Calculated properties

Within DD-PBE0 on HSE06 geometries, a Ta substitutional on Hf paired with an Y substitutional on Hf (Ta_Hf–Y_Hf) in polar orthorhombic hafnia (Pca21, No. 29) (charge -1, spin 1/2, about C1 symmetry, nucleus: Y with 7 O at 2.19 to 2.35 Å, part of the defect, 3.7 Å from the atom with the most spin) (remark: the electron may be partly the host's own) is found to have an atomic spin population (Voronoi partitioning) of 0.000 electrons.
Within DD-r²SCAN, Bi at a substitutional site paired with F in an interstitial position (Bi_Si–F_i) in silicon (energetically preferred configuration in each charge state) is found to have an algebraically smallest eigenvalue of Pij, the elastic dipole tensor, in the 0 charge state (positive if the crystal expands) of 14.2 eV, a second-largest principal component of the elastic dipole tensor for charge state 0 (positive if the defect expands the lattice) of 14.2 eV and a highest principal component of the elastic dipole tensor, P_max (charge state 0, positive for expansion of the host) of 14.5 eV.
Within r²SCAN on HSE06 geometries, a Si substitutional on Al paired with a Ti substitutional on Al (Si_Al–Ti_Al) in aluminum nitride (charge -1, spin 3/2, about C1 symmetry, nucleus: Al with 4 N at 1.85 to 1.91 Å, 5.24 Å from the atom with the most spin) is found to have a ²⁷Al quadrupolar coupling constant of -3.20 MHz and an atomic spin population (Voronoi partitioning) of 0.017 electrons.
Within transition-state theory with Eckart tunneling on PW6B95-D3(BJ)//ωB97X-D3(BJ), the abstraction reaction Si(CH3)4 + NH2 → Si(CH2)(CH3)3 + NH3 in the gas phase is found to have a common logarithm of the high-pressure limiting rate coefficient in cm³ molecule⁻¹ s⁻¹ at 100 °C of -15.2, a common logarithm of the high-pressure limiting rate coefficient in cm³ molecule⁻¹ s⁻¹ at 200 °C of -14.7, a common logarithm of the high-pressure limiting rate coefficient in cm³ molecule⁻¹ s⁻¹ at 300 °C of -14.3 and a common logarithm of the high-pressure limiting rate coefficient in cm³ molecule⁻¹ s⁻¹ at 400 °C of -14.0.
Within r2SCAN meta-GGA, vacancy-mediated migration of Ti in Nb4N3 (I4/mmm, No. 139) (substituting for Nb, as a complex with a vacant Nb site) (remark: this method missed its lab check) is found to have an activation energy of diffusion at a fixed vacancy concentration of 3.54 eV.
Within PBEsol ΔSCF on r²SCAN+rVV10 geometries, an O atom (in C6MoO5; bonded to C; one of 4 alike) of reacted Mo(CO)6 (split into C6MoO5 (on Si and Ti) and O (on Si and Ti)) on bare, unpassivated (001) surface of the C54 polymorph of TiSi2 (adsorbed at a surface density of 0.64 × 10¹⁴ per cm²) (remark: its lab check passed, but had no case like this; the thin slab distorts; the surface is metastable, as it has a lower form; other products may be lower) is found to have an O 1s core-level binding energy relative to EF (calibrated against one experimental peak) of 532.55 eV.
Within r²SCAN + Kubo-Greenwood on PBEsol geometries, randomly placed Ga atoms on Al sites in Al3Sc (Pm-3m) (25.0 per 100 lattice sites, or 33% of the Al sites, atoms at rest, averaged over directions) is found to have a residual (zero-temperature) resistivity of 5.0 micro-ohm cm and a ρ_res/c (c = defect concentration) of 0.20 μΩ cm per % of sites.
Within HSE06 hybrid DFT, an O vacancy near the amorphous SiO2/β-Ga2O3(-201) interface (3.7 Å from interface 1 on the β-Ga2O3 side, 3-fold Ga-coordinated site) (remark: one site in one model; a metastable level; a nearby site is lower; a lower state of another sort isn't counted; not converged with the cell's size; this method missed its lab check) is found to have a (+2/+1) defect level above EV of β-Ga2O3 of 2.95 eV, a transition level below conduction band of β-Ga2O3 (+2/+1) of 1.24 eV, a (+2/+1) charge transition level above the VBM of amorphous SiO2 of 3.79 eV and a thermodynamic transition level (+2/+1), energy below the conduction band minimum of amorphous SiO2 of 3.68 eV.
Within r²SCAN ΔSCF on r²SCAN+rVV10 geometries, a C atom (bonded to 3 H and Al, and to Ga of the surface) of intact adsorbed AlMe3 on clean (110) surface of GaAs (adsorbed at a surface density of 0.74 × 10¹⁴ per cm²) (remark: its lab check passed, but had no case like this) is found to have a C 1s binding energy (referenced to the vacuum level of the adsorbate-free surface, calibrated to one measured line) of 288.95 eV.
gaseous NbCl5(SMe2) (name: pentachloro(dimethyl sulfide)niobium) was studied in binary-encounter-Bethe (BEB) theory on Hartree-Fock orbitals with an ωB97M-V threshold (remark: not checked against measurements), where its total EI cross section (10 eV) equals 0.0119 Å², its total EI cross section (12 eV) equals 0.379 Å², its total EI cross section (15 eV) equals 2.89 Å², its total EI cross section (20 eV) equals 9.50 Å², its total EI cross section (30 eV) equals 18.6 Å² and its total EI cross section (50 eV) equals 26.0 Å².
adsorbed CH3O on Me-amd-precovered (3.1 nm⁻²) Ru(0001) (1.59 nm² cell, Me-amd: N,N'-dimethylacetamidinate) was studied in RPBE//rev-vdW-DF2 (remark: the same calculation in rev-vdW-DF2 missed its lab check on clean surfaces; the clean surface's cell may differ in width), where its E_ads − E_ads(clean surface), positive if weaker equals 1.40 eV.
the gas-phase insertion MoOCl4 + GeH2 → MoO(GeH2Cl)Cl3 was studied in ωB97X-D3(BJ), where its Hirshfeld charge of the molybdenum atom in the product equals 0.70 e and its Hirshfeld charge of the germanium atom in the product equals 0.21 e.
The ligand transfer F* + SiFCl3 → Cl* + SiF2Cl2, which hands Cl to a top Zn atom (originally bonded to 4 F and 1 O) on fluorinated wurtzite ZnO(10-10), with 11.9 F per nm² (1.34 nm² cell) was studied in r²SCAN+rVV10 (remark: not checked against measurements; the surface is metastable, as it has a lower form), where its adsorption energy of the unreacted molecule (negative = exothermic) equals -0.55 eV, its ΔE_rxn (separated reactants → separated products) equals -1.09 eV, its final-state energy before desorption, relative to the separated reactants equals -1.62 eV and its desorption energy of the gaseous reaction product equals 0.53 eV.
a free-standing (100) film of 6 cation layers cut from polar orthorhombic (Pca21) HfO2 (polar axis c, 1×2 cell, bare, doped with 1 Mg for Hf and 1 O vacancy per 51 Å² cell, dopants in the second cation layer) was studied in r²SCAN on r²SCAN+rVV10 geometries (remark: not checked against measurements), where its Mg dopant solution energy vs. rock-salt MgO taken in and monoclinic HfO2 expelled equals 0.946 eV per Mg and its change in vacuum-level discontinuity on dopant incorporation (surface near the dopants minus remote surface) equals 0.22 eV.
Within r²SCAN+rVV10, the band of the antisymmetric C-H stretch of CH2 bonded to two C (one mode per cell) at the reacting site before the step O-Ru(EtCp)* + N2H4 → O-Ru(NHNH2)* + EtCpH (earlier: Ru(EtCp)(dmpd) binds at O-H and loses dmpd as Hdmpd; dmpd = 2,4-dimethylpentadienyl) on SiO2(101) (α-cristobalite, 4.9 single silanols/nm²) (cell area 1.6 nm²) (remark: not checked against measurements) is found to have a surface-normal component of the infrared intensity per cell of 3.9 km/mol.
Within HSE06 hybrid DFT, Pd at a substitutional site (Pd_C) in carbon (Fd-3m, No. 227) (charge -2, spin 1, about C3v symmetry, nucleus: C with 4 C at 1.54 to 1.57 Å, 2.91 Å from the atom with the most spin, mean of 6 alike) is found to have a smallest-magnitude principal value of the ¹³C hyperfine tensor of 5.51 MHz, a principal ¹³C hyperfine coupling constant of intermediate magnitude of 5.89 MHz, a ¹³C hyperfine tensor eigenvalue with the largest absolute value of 7.53 MHz and a core-polarization contribution to the ¹³C isotropic hyperfine coupling constant of -0.43 MHz.
Within HSE06 on r²SCAN geometries, an O atom (bonded to 2 In and 2 Zn at 1.93 to 2.26 Å) in amorphous InZnO_x (In/Zn = 1/2) (defect-free, melt-quenched sample 5) (remark: such values missed their lab check; a learned potential made the glass) is found to have an electric quadrupole coupling constant C_Q of the O-17 nucleus of 2.84 MHz.
One impact of a neutral 25 eV Ar atom on Cu(100) without adsorbates (normal incidence, impact parameters 0.95 and 1.75 Å to two top-layer Cu atoms, slab at 0 K, depth measured from the topmost host atom, positive inward) was studied in r²SCAN molecular dynamics (remark: one trajectory, not a mean), where its instantaneous depth of the bombarding particle 1.2 fs into the trajectory equals -3.87 Å, its instantaneous depth of the bombarding particle 7.1 fs into the trajectory equals -3.22 Å, its instantaneous depth of the bombarding particle 13 fs into the trajectory equals -2.57 Å, its instantaneous depth of the bombarding particle 19 fs into the trajectory equals -1.92 Å, its instantaneous depth of the bombarding particle 25.3 fs into the trajectory equals -1.28 Å and its instantaneous depth of the bombarding particle 29.9 fs into the trajectory equals -0.92 Å.
Within HSE06 hybrid DFT, interstitial Co in B-Nb2O5 (C2/c) (remark: a lower state may be missing; this method missed its lab check on levels) is found to have a FWHM at 300 K of the luminescence from electron capture by a centre of charge +4 of 0.61 eV.
Vacancy-mediated migration of Ir in molybdenum phosphide (P-6m2, No. 187) (substituting for Mo, as a complex with a vacant Mo site) was studied in r2SCAN meta-GGA (remark: a structure wasn't relaxed in its final electronic state), where its iridium Bader net charge in the minimum-energy state equals -0.26 e, its μ(Ir) in the lowest-energy state equals 0 μ_B, its ΔV_rel (ground state) equals -3.3 Å^3, its shortest Ir-P distance in the lowest-energy state equals 2.48 Å and its shortest Ir-Mo distance in the lowest-energy state equals 3.13 Å.
a free-standing (001) film of 6 cation layers cut from antipolar orthorhombic (Pbca) Hf0.5Zr0.5O2 (indexed on a 10.0 × 5.2 × 5.1 Å cell, Hf and Zr in alternate planes, bare, doped with 1 Ti for Hf per 53 Å² cell, dopants in the outermost cation layer) was studied in one-shot HSE06 on r²SCAN+rVV10 orbitals and geometries (remark: the same calculation in r2SCAN+rVV10 missed its lab check), where its E_seg (vs. middle of the film, negative = favorable) equals -1.145 eV per Ti.
C on O's site next to La on Hf's site in HfZrO4 (Pc) (polar orthorhombic phase, Hf and Zr in alternate (001) planes, charge 0, spin 1/2, on the O site with 2 Hf and 2 Zr at a mean 2.19 Å, about C1 symmetry, nucleus: O with 2 Hf at 2.02 to 2.23 Å and 1 Zr at 2.14 Å, 2.83 Å from the atom with the most spin) was studied in r²SCAN on HSE06 geometries (remark: this charge is never the stable one), where its ¹⁷O quadrupolar coupling constant CQ equals 1.62 MHz and its atomic spin population (Voronoi partitioning) equals 0.027 electrons.
A Ga atom (neighbours O at 1.83, 1.83, 1.84 and 1.85 Å; nearest metal Ga at 3.03 Å; 2.19 Å from the defect) at an O vacancy (charge +2; the missing O was bonded to 3 Ga; nearest metals Ga at 2.0 Å, Ga at 2.2 Å, Ga at 2.2 Å, Ga at 3.1 Å and Ga at 3.6 Å) in amorphous GaZnO_x (Ga/Zn = 5/1) was studied in r²SCAN ΔSCF (remark: not checked against measurements; a learned potential made the glass; without the cell's charged background, about 0.2 eV higher per unit of positive charge), where its gallium 2p core-level binding energy minus its mean value in the film without defects equals 0.56 eV.
Cr on Ti's site in anatase TiO2 (I41/amd) (charge 0, spin 1, about C2v symmetry, nucleus: Ti with 6 O at 1.86 to 2.04 Å, 3.02 Å from the atom with the most spin, mean of 2 alike) was studied in r²SCAN on HSE06 geometries (remark: hardly checked against measurements for such a metal; in a test radical the isotropic part was over 25% off the all-electron value), where its isotropic hyperfine parameter a for ⁴⁷Ti equals -3.75 MHz and its dipolar hyperfine constant T for ⁴⁷Ti (A∥ = a_iso + 2T) equals -0.31 MHz.
N on O's site with added H near the interface of amorphous SiO2 on amorphous InGaZnO4 (model 2) (at a depth of 3.5 Å in amorphous InGaZnO4 from interface 2) was studied in HISS (remark: one site in one model; includes a wider rearrangement of the stack; not checked against measurements), where its passivation reaction energy referenced to H2 molecules, with the Fermi level at mid-gap of amorphous InGaZnO4 (negative = exothermic) equals -1.88 eV.
Within r²SCAN+rVV10, the band of the bend of CH bonded to two C and Ru (mixed with the C-C stretch of CH bonded to two C and Ru; the 3rd highest in wavenumber of 5 such; 2 modes per cell) at the reacting site after the step O-H* + RuCp2 → O-Ru(C5H5)* + CpH on surface-hydroxylated α-Al2O3(0001) with bridge-bonded OH at an areal density of 15.3 nm⁻² (cell area 1.4 nm²) (remark: the product may have lower forms) is found to have a contribution of the assigned motion to the band of 54 %.
Within PBEsol on HSE06 geometries, Si on P's site in zinc-blende GaP (F-43m) (charge 0, spin 1/2, about Cs symmetry, nucleus: P with 4 Ga at 2.34 to 2.37 Å, 3.91 Å from the atom with the most spin) (remark: probably depends on the cell's size; sensitive to the k-mesh; the isotropic part lacks core polarization; in a test radical the isotropic part was over 25% off the all-electron value) is found to have an isotropic hfcc a(³¹P) of 6.09 MHz and a ³¹P anisotropic hyperfine coupling constant b (A∥ = a + 2b) of 9.12 MHz.
Within HSE06-D3(BJ)//r²SCAN+rVV10, the reaction La* + NbCl5(g) → [1 Nb in La's place, with 2 Cl adsorbed]* + LaCl3(g) at a top La atom (originally bonded to 6 O) on hexagonal La2O3(0001) with no adsorbed species (1.20 nm² surface cell) (remark: not checked against measurements) is found to have a ΔE of the conversion reaction of -3.54 eV.
Within r2SCAN meta-GGA, wurtzite AlN with zirconium substituted on 6.25% of cation sites and a compensating cation-vacancy concentration of 2.08% of cation sites (-3% biaxially strained (0001) film, disorder represented by a single Al44Zr3N48 SQS, concerted polarization flip through the flat-layered hexagonal structure) (remark: the same calculation in r2SCAN+rVV10 missed its lab check; real films switch at far lower fields) is found to have an Ec,int from the path's maximum slope, forward direction of 44.0 MV/cm and an Ec (intrinsic, max. path slope, backward) of 44.0 MV/cm.
anatase TiO2 (I41/amd) with Hf at 6.25% of the Ti positions and a dopant density of 1.8 × 10²¹ /cm³ (periodically repeated neutral dopants, lattice constants fixed at the undoped r2SCAN values, no SOC) was studied in HSE06 on r²SCAN geometries (remark: not checked against measurements), where its host-band free-carrier density normalised to the dopant density equals 0.00, its computed forbidden energy gap of the dopant-free host equals 3.605 eV and its computed occupied–unoccupied gap of the doped cell on the sampled k-grid equals 3.649 eV.
An H atom (neighbours Ga at 1.57 Å (which has 3 O); nearest O at 2.49 and 2.64 Å) at an O vacancy with one H 6.0 Å away (charge 0; as H on metal; the missing O was bonded to 1 In and 2 Ga; the metals nearest to the vacant site are In at 2.0 Å, Zn at 2.2 Å, Ga at 2.5 Å, Ga at 3.0 Å and In at 3.1 Å) in amorphous multicomponent oxide with In, Ga and Zn cations in a mole ratio of 2:3:1 was studied in HSE06 on r²SCAN geometries (remark: not checked against measurements; a learned potential made the glass; this form is never the stable one in HSE06), where its ¹H isotropic hyperfine coupling constant equals 3.9 MHz, its smallest-magnitude principal value of the ¹H hyperfine tensor equals 3.1 MHz, its ¹H A-tensor principal value (middle by absolute value) equals 3.3 MHz and its principal hyperfine parameter Aii of ¹H (largest in magnitude) equals 5.4 MHz.
the reaction RhCp(CO)2* → Rh(CO)2* + (Cp)* on Rh(211) precovered with 1.7 (Cp) per nm² (1.78 nm² cell) was studied in r²SCAN+rVV10//rev-vdW-DF2 (remark: the same calculation in rev-vdW-DF2 missed its lab check on clean surfaces' barriers; the layer rearranges into a higher form than its reference, and a lower one may exist; the search may have missed a lower arrangement of the layer; the slab's lower magnetic state isn't used; the clean surface's value is doubtful), where its change in apparent activation energy relative to the clean surface, both measured from the gas phase equals 0.71 eV.